r²SCAN predicts that Y4Pt4SnGe3 (space group P-43m) has an E_f of -1.03 eV/atom. PET-OMat-S (machine-learned potential) gives Al replacing Si (next to 4 Si) in trigonal GeSi2 (space group P3m1) (1 out of 16) an energy of substitution of 0.59 eV. r2SCAN+rVV10 gives cubic Sn2Ag2Au3Cu (space group Pn-3m) (remark: doubtful: it includes the strain energy of another functional's geometry) a ΔE_mix vs. Fm-3m Cu2AgSn and Fm-3m Au2AgSn of 30.57 meV/atom. GGA-PBEsol gives AlBN2 (space group Pmn21) a lattice parameter a of 2.821 Å, a b lattice parameter of 5.044 Å, a lattice constant c of 4.498 Å, a mass per unit volume of 3.415 g/cm3, a mean NN distance of 1.636 Å and an average distance between Al and its 4 nearest neighbours of 1.852 Å.